Simulation summary

Ra2SrMoO6 in C2/m was studied in HSE06 with spin-orbit coupling, where its Eg,dir − Eg (HSE06+SOC) equals 0.02 eV and its spin–orbit lowering of the HSE06 gap Eg equals 0.00 eV. CsK3F4 in I4132 was studied in HSE06 with spin-orbit coupling, where its Eg,dir − Eg (HSE06+SOC) equals 0.00 eV and its spin–orbit lowering of the HSE06 gap Eg equals 0.03 eV. Within HSE06 with spin-orbit coupling, TeSe2 in P-3m1 is found to have an Eg,dir − Eg (HSE06+SOC) of 0.00 eV and a spin–orbit lowering of the HSE06 gap Eg of 0.19 eV. Th(SO4)(SeO3) in Pmn21 was studied in HSE06 with spin-orbit coupling, where its Eg,dir − Eg (HSE06+SOC) equals 0.00 eV and its spin–orbit lowering of the HSE06 gap Eg equals 0.00 eV. Within HSE06 with spin-orbit coupling, LaScSe3 in Pnma is found to have an Eg,dir − Eg (HSE06+SOC) of 0.00 eV and a spin–orbit lowering of the HSE06 gap Eg of 0.12 eV. Within HSE06 with spin-orbit coupling, CsIrS2 in R-3m is found to have an Eg,dir − Eg (HSE06+SOC) of 0.19 eV and a spin–orbit lowering of the HSE06 gap Eg of -0.02 eV. Within HSE06 with spin-orbit coupling, Zn3As2 in I-42d is found to have an Eg,dir − Eg (HSE06+SOC) of 0.89 eV and a spin–orbit lowering of the HSE06 gap Eg of 0.10 eV. half-Heusler LiMgBi was studied in HSE06 with spin-orbit coupling, where its Eg,dir − Eg (HSE06+SOC) equals 0.00 eV and its spin–orbit lowering of the HSE06 gap Eg equals 0.64 eV. CsAuSb in Cmce was studied in HSE06 with spin-orbit coupling, where its Eg,dir − Eg (HSE06+SOC) equals 0.28 eV and its spin–orbit lowering of the HSE06 gap Eg equals 0.01 eV. LaWN3 in R3c was studied in HSE06 with spin-orbit coupling, where its Eg,dir − Eg (HSE06+SOC) equals 0.25 eV and its spin–orbit lowering of the HSE06 gap Eg equals 0.11 eV. Within HSE06 with spin-orbit coupling, Cu2PtCl6 in R-3 is found to have an Eg,dir − Eg (HSE06+SOC) of 0.18 eV and a spin–orbit lowering of the HSE06 gap Eg of 0.02 eV. K2As in R-3m was studied in HSE06 with spin-orbit coupling, where its Eg,dir − Eg (HSE06+SOC) equals 0.13 eV and its spin–orbit lowering of the HSE06 gap Eg equals 0.08 eV. Within HSE06 with spin-orbit coupling, LiCaBi in P4/nmm is found to have an Eg,dir − Eg (HSE06+SOC) of 0.06 eV and a spin–orbit lowering of the HSE06 gap Eg of 0.64 eV. CsPbBi in C2221 was studied in HSE06 with spin-orbit coupling, where its Eg,dir − Eg (HSE06+SOC) equals 0.05 eV and its spin–orbit lowering of the HSE06 gap Eg equals 0.36 eV. Within HSE06 with spin-orbit coupling, Rb2Pb2O3 in R32 is found to have an Eg,dir − Eg (HSE06+SOC) of 0.02 eV and a spin–orbit lowering of the HSE06 gap Eg of 0.48 eV. Tl6SI4 in P4/mnc was studied in HSE06 with spin-orbit coupling, where its Eg,dir − Eg (HSE06+SOC) equals 0.00 eV and its spin–orbit lowering of the HSE06 gap Eg equals 0.24 eV.